DFT results

Q: What does r²SCAN+rVV10 give for BaIn2Bi (space group #123)?
A: The per-atom electron population of the occupied Ba(5p) states is 5.9, the normalized first moment of the occupied Ba 5p projected density of states about E_F is -13.61 eV, the per-atom electron population of the occupied In(5s) states is 1.6, the normalized first moment of the occupied In 5s projected density of states about E_F is -4.84 eV, the per-atom electron population of the occupied In(5p) states is 1.9 and the per-atom electron population of the occupied Bi(6s) states is 1.8.

Task: estimate the r2SCAN meta-GGA result for Sb2(SO4)3 (space group #14).
Answer: per-atom electron population of the occupied Sb(5s) states 1.8, antimony 5s band centre (filled states only, valence band top at zero) -5.60 eV, per-atom electron population of the occupied Sb(5p) states 1.3, antimony 5p band centre (filled states only, valence band top at zero) -4.92 eV, per-atom electron population of the occupied S(3p) states 1.2 and sulfur 3p band centre (filled states only, valence band top at zero) -6.38 eV

Task: estimate the r²SCAN+rVV10 result for Ba3Te2 (space group #166).
Answer: per-atom electron population of the occupied Ba(5p) states 6.0, normalized first moment of the occupied Ba 5p projected density of states about E_F -14.65 eV, per-atom electron population of the occupied Te(5s) states 1.9, normalized first moment of the occupied Te 5s projected density of states about E_F -11.36 eV, per-atom electron population of the occupied Te(5p) states 5.4 and normalized first moment of the occupied Te 5p projected density of states about E_F -3.08 eV

Q: What does r2SCAN meta-GGA give for Y2Ni4As3P (space group P-4m2)?
A: The per-atom electron population of the occupied Y(4d) states is 2.2, the normalized first moment of the occupied Y 4d projected density of states about E_F is -3.40 eV, the per-atom electron population of the occupied Ni(3d) states is 8.9, the normalized first moment of the occupied Ni 3d projected density of states about E_F is -2.40 eV, the per-atom electron population of the occupied As(4s) states is 1.6 and the normalized first moment of the occupied As 4s projected density of states about E_F is -12.25 eV.

Q: What does r2SCAN meta-GGA give for Li8SnO6 (space group #148)?
A: The per-atom electron population of the occupied Sn(5s) states is 0.7, the tin 5s band centre (filled states only, valence band top at zero) is -5.47 eV, the per-atom electron population of the occupied Sn(5p) states is 1.0, the tin 5p band centre (filled states only, valence band top at zero) is -3.07 eV, the per-atom electron population of the occupied O(2p) states is 5.3 and the oxygen 2p band centre (filled states only, valence band top at zero) is -1.28 eV.

Q: What does r2SCAN meta-GGA give for Sc2Ir5ZnSi2 (space group #127)?
A: The per-atom electron population of the occupied Sc(3d) states is 1.8, the normalized first moment of the occupied Sc 3d projected density of states about E_F is -2.92 eV, the per-atom electron population of the occupied Ir(5d) states is 8.2, the normalized first moment of the occupied Ir 5d projected density of states about E_F is -3.23 eV, the per-atom electron population of the occupied Zn(3d) states is 9.9 and the normalized first moment of the occupied Zn 3d projected density of states about E_F is -7.21 eV.

Q: What does r2SCAN meta-GGA give for orthorhombic BaF2 (space group #62)?
A: The per-atom electron population of the occupied Ba(5p) states is 5.9, the barium 5p band centre (filled states only, valence band top at zero) is -8.31 eV, the per-atom electron population of the occupied F(2p) states is 5.8 and the fluorine 2p band centre (filled states only, valence band top at zero) is -0.76 eV.

Task: estimate the r2SCAN meta-GGA result for CaY4Au5 (space group #123).
Answer: per-atom electron population of the occupied Y(4d) states 2.2, normalized first moment of the occupied Y 4d projected density of states about E_F -2.63 eV, per-atom electron population of the occupied Au(5d) states 9.6 and normalized first moment of the occupied Au 5d projected density of states about E_F -4.97 eV

Task: estimate the r2SCAN meta-GGA result for TlSbF6 (space group #166).
Answer: per-atom electron population of the occupied Tl(6s) states 2.0, thallium 6s band centre (filled states only, valence band top at zero) -0.81 eV, per-atom electron population of the occupied Tl(6p) states 0.3, thallium 6p band centre (filled states only, valence band top at zero) -3.09 eV, per-atom electron population of the occupied Sb(5s) states 0.6 and antimony 5s band centre (filled states only, valence band top at zero) -7.93 eV

Q: What does r2SCAN meta-GGA give for Y3Fe2Ga9 (space group #71)?
A: The per-atom electron population of the occupied Ga(4p) states is 2.3 and the normalized first moment of the occupied Ga 4p projected density of states about E_F is -3.60 eV.

Q: What does r2SCAN meta-GGA give for Tm2MoO6 (space group C2/c)?
A: The per-atom electron population of the occupied Tm(5d) states is 1.2, the thulium 5d band centre (filled states only, valence band top at zero) is -3.11 eV, the per-atom electron population of the occupied Mo(4d) states is 3.3, the molybdenum 4d band centre (filled states only, valence band top at zero) is -5.18 eV, the per-atom electron population of the occupied O(2p) states is 4.8 and the oxygen 2p band centre (filled states only, valence band top at zero) is -2.84 eV.

Task: estimate the r2SCAN meta-GGA result for La3Ti2TaO11 (space group #26).
Answer: per-atom electron population of the occupied Ta(5d) states 2.3, tantalum 5d band centre (filled states only, valence band top at zero) -3.48 eV, per-atom electron population of the occupied O(2p) states 4.8 and oxygen 2p band centre (filled states only, valence band top at zero) -1.92 eV

Q: What does r2SCAN meta-GGA give for CaFe5Si3 (space group Cmcm)?
A: The per-atom electron population of the occupied Fe(3d) states is 6.8, the normalized first moment of the occupied Fe 3d projected density of states about E_F is -2.80 eV, the per-atom electron population of the occupied Si(3p) states is 3.3 and the normalized first moment of the occupied Si 3p projected density of states about E_F is -3.64 eV.

Task: estimate the r2SCAN meta-GGA result for Ca3Pt7Au2 (space group #166).
Answer: per-atom electron population of the occupied Pt(5d) states 9.1, normalized first moment of the occupied Pt 5d projected density of states about E_F -3.24 eV, per-atom electron population of the occupied Au(5d) states 9.7 and normalized first moment of the occupied Au 5d projected density of states about E_F -4.64 eV

Task: estimate the r²SCAN+U result for K2LaPuO6 (space group #225).
Answer: per-atom electron population of the occupied K(3p) states 6.0, potassium 3p band centre (filled states only, valence band top at zero) -11.94 eV, per-atom electron population of the occupied La(5d) states 1.2, lanthanum 5d band centre (filled states only, valence band top at zero) -2.24 eV, per-atom electron population of the occupied La(4f) states 0.3 and lanthanum 4f band centre (filled states only, valence band top at zero) -1.27 eV

Task: estimate the r2SCAN meta-GGA result for LaYCuZn (space group F-43m).
Answer: per-atom electron population of the occupied La(5d) states 2.8, normalized first moment of the occupied La 5d projected density of states about E_F -1.85 eV, per-atom electron population of the occupied La(4f) states 0.2, normalized first moment of the occupied La 4f projected density of states about E_F -1.19 eV, per-atom electron population of the occupied Y(4d) states 2.1 and normalized first moment of the occupied Y 4d projected density of states about E_F -1.75 eV

Q: What does r2SCAN meta-GGA give for Sr6Pd5O15 (space group #5)?
A: The per-atom electron population of the occupied Pd(4d) states is 8.0, the palladium 4d band centre (filled states only, valence band top at zero) is -3.95 eV, the per-atom electron population of the occupied O(2p) states is 5.0 and the oxygen 2p band centre (filled states only, valence band top at zero) is -3.14 eV.

Q: What does r²SCAN+rVV10 give for Rb3AgS2 (space group #72)?
A: The per-atom electron population of the occupied Rb(4p) states is 6.0, the rubidium 4p band centre (filled states only, valence band top at zero) is -10.75 eV, the per-atom electron population of the occupied Ag(4d) states is 9.8, the silver 4d band centre (filled states only, valence band top at zero) is -3.04 eV, the per-atom electron population of the occupied S(3p) states is 5.3 and the sulfur 3p band centre (filled states only, valence band top at zero) is -0.90 eV.

Q: What does r²SCAN+rVV10 give for CsTl2TeSe (space group #11)?
A: The per-atom electron population of the occupied Cs(5p) states is 5.9, the normalized first moment of the occupied Cs 5p projected density of states about E_F is -9.16 eV, the per-atom electron population of the occupied Tl(6s) states is 1.7, the normalized first moment of the occupied Tl 6s projected density of states about E_F is -5.47 eV, the per-atom electron population of the occupied Tl(6p) states is 1.3 and the per-atom electron population of the occupied Te(5s) states is 1.8.

Task: estimate the r2SCAN meta-GGA result for ordered Ga0.5Al0.5N (space group #156).
Answer: per-atom electron population of the occupied Ga(4s) states 0.7, gallium 4s band centre (filled states only, valence band top at zero) -7.13 eV, per-atom electron population of the occupied Ga(4p) states 1.0, gallium 4p band centre (filled states only, valence band top at zero) -3.15 eV, per-atom electron population of the occupied Al(3p) states 0.8 and aluminum 3p band centre (filled states only, valence band top at zero) -3.23 eV

Q: What does r2SCAN meta-GGA give for Ba6Pd2AgAu (space group #146)?
A: The per-atom electron population of the occupied Ba(5p) states is 6.0, the normalized first moment of the occupied Ba 5p projected density of states about E_F is -14.32 eV, the per-atom electron population of the occupied Pd(4d) states is 9.7, the normalized first moment of the occupied Pd 4d projected density of states about E_F is -2.75 eV, the per-atom electron population of the occupied Ag(4d) states is 9.9 and the normalized first moment of the occupied Ag 4d projected density of states about E_F is -5.09 eV.

Q: What does r2SCAN meta-GGA give for Rb2CrAgH6 (space group #164)?
A: The per-atom electron population of the occupied H(1s) states is 1.4 and the hydrogen 1s band centre (filled states only, valence band top at zero) is -2.64 eV.

Q: What does r²SCAN+rVV10 give for C26H32Cd2N6O12 (space group #2)?
A: The per-atom electron population of the occupied C(2p) states is 2.7, the carbon 2p band centre (filled states only, valence band top at zero) is -4.47 eV, the per-atom electron population of the occupied O(2p) states is 4.9 and the oxygen 2p band centre (filled states only, valence band top at zero) is -3.06 eV.

Q: What does r²SCAN+U give for Ba5Co5O14 (space group #5)?
A: The per-atom electron population of the occupied Ba(5p) states is 5.9, the barium 5p band centre (filled states only, valence band top at zero) is -10.80 eV, the per-atom electron population of the occupied Co(3d) states is 6.9, the cobalt 3d band centre (filled states only, valence band top at zero) is -3.56 eV, the per-atom electron population of the occupied O(2p) states is 5.1 and the oxygen 2p band centre (filled states only, valence band top at zero) is -2.44 eV.